Formula & Space group & System & Functional & Remark & Result \\
\hline
K2RuMoO6 & P4/mmm & neutral K vacancy, 30-atom cell & r2SCAN & - & density of states within about 0.4 eV of the Fermi level 0.315 states/eV per atom \\
Pt4GeSi & Cmmm & - & r2SCAN & - & density of states within about 0.4 eV of the Fermi level 0.251 states/eV per atom \\
rhombohedral GaSb₂Sc & R3̄m & Ga-site Zn, 14.3% Zn & revPBE & - & density of states within about 0.4 eV of the Fermi level 0.644 states/eV per atom \\
monoclinic IrNi₃Si₄ & Pm & - & PBE & - & density of states within about 0.4 eV of the Fermi level 0.284 states/eV per atom \\
cubic Hg₃Zr & Pm3̄m & Zr-site Cu, 1 in 8 & PBE & doubtful & density of states within about 0.4 eV of the Fermi level 0.650 states/eV per atom \\
tetragonal LaNi₂P₂ & I4/mmm & P-site S, 25% S & LDA & - & density of states within about 0.4 eV of the Fermi level 0.625 states/eV per atom \\
monoclinic GeNiPdSi & Pm & neutral Ni vacancy (site 2 of 2), 32-atom cell & PBE & - & density of states within about 0.4 eV of the Fermi level 0.290 states/eV per atom \\
monoclinic C₅N₃Nb₄Ta₃V & Cm & - & PBE & - & density of states within about 0.4 eV of the Fermi level 0.581 states/eV per atom \\
MoAl5 & R-3c & - & PBE & - & density of states within about 0.4 eV of the Fermi level 0.257 states/eV per atom \\
monoclinic Hf₃SSe₇Ta & Cm & - & PBE+D3(BJ) & - & density of states within about 0.4 eV of the Fermi level 0.289 states/eV per atom \\
bcc molybdenum & - & - & r2SCAN & - & density of states within about 0.4 eV of the Fermi level 0.591 states/eV per atom \\
hexagonal Si₃Ti₂Zr₃ & P6₃/mcm & neutral Zr vacancy, 32-atom cell & r2SCAN & - & density of states within about 0.4 eV of the Fermi level 0.587 states/eV per atom \\
tetragonal Pb₂Pd & I4/mcm & Pd-site Zn, 1 in 8 & PBE & - & density of states within about 0.4 eV of the Fermi level 0.464 states/eV per atom \\
Pt4S3Se4Te & Pm & - & PBE+D3(BJ) & - & density of states within about 0.4 eV of the Fermi level 0.235 states/eV per atom \\
trigonal ordered Sn₀.₂₅Si₀.₂₅Ge₀.₅ & P3m1 & Ge-site As (next to 1 Ge and 3 Sn), under +2% of biaxial strain in the (0001) plane, 12.5% As & LDA & - & density of states within about 0.4 eV of the Fermi level 0.222 states/eV per atom \\
TaWO4 & Cmmm & - & PBEsol & - & density of states within about 0.4 eV of the Fermi level 0.425 states/eV per atom \\
ZrBr3 & P63/mcm & Ti substituting for Zr, 1 in 6 & LDA & doubtful: the average over energy may be far from the value at the Fermi level itself, and can even change the other way & density of states within about 0.4 eV of the Fermi level 0.332 states/eV per atom; spin polarisation near the Fermi level 26.84 % \\
orthorhombic Al₃Mg₅ & Amm2 & - & PBE & - & density of states within about 0.4 eV of the Fermi level 0.416 states/eV per atom; highest zone-centre vibration of the computed cell 289.7 cm⁻¹; energy of mixing from Mg and Al in the P63/mmc structure 4.342 meV/atom \\
orthorhombic Ir₂NiRuSi₈ & Cmmm & - & LDA & - & density of states within about 0.4 eV of the Fermi level 0.355 states/eV per atom \\
HfZrNbN3 & I4mm & - & r2SCAN & - & density of states within about 0.4 eV of the Fermi level 0.320 states/eV per atom \\
orthorhombic ordered W₀.₅Mo₀.₅C & Pmm2 & - & PBE & - & density of states within about 0.4 eV of the Fermi level 0.194 states/eV per atom \\
L10 AgAu & P4/mmm & - & PBE & - & density of states within about 0.4 eV of the Fermi level 0.277 states/eV per atom; shear modulus (Hill average) 27.38 GPa; Young's modulus (Hill average) 76.11 GPa; energy of mixing from Ag and Au in the Fm-3m structure -61.71 meV/atom \\
cubic CGe₃Si₄ & P4̄3m & neutral C self-interstitial, 32-atom cell & LDA & - & density of states within about 0.4 eV of the Fermi level 0.203 states/eV per atom \\
hexagonal tantalum monoarsenide & P6̄m2 & As-site C, under +1.5% of biaxial strain in the (0001) plane, 5.56% C & PBE & - & density of states within about 0.4 eV of the Fermi level 0.258 states/eV per atom \\